Calculated properties

crystal	case	method	remark	log k (base 10, k in s⁻¹) for the surface reaction from the adsorbed state at 250 °C
a-SiO$_2$ slab with 4.1 surface OH per nm²	reaction O-H* + Ta(NtBu)(NMe2)3 → O-Ta(NHtBu)(NMe2)3* (Ta(NtBu)(NMe2)3 = (tert-butylimido)tris(dimethylamido)tantalum) at a full inhibitor layer of (dimethylamino)trimethylsilane (bound by SiMe3(NMe2) + H* → SiC3H9* + C2H7N; 2.8 per nm²), 1.45 nm² cell, gas at 10 Pa	transition-state theory on optB88-vdW//r²SCAN+rVV10	not checked against measurements; one patch of a glass that a learned potential made; the slab has a lower form; with estimated vibrations	-11.5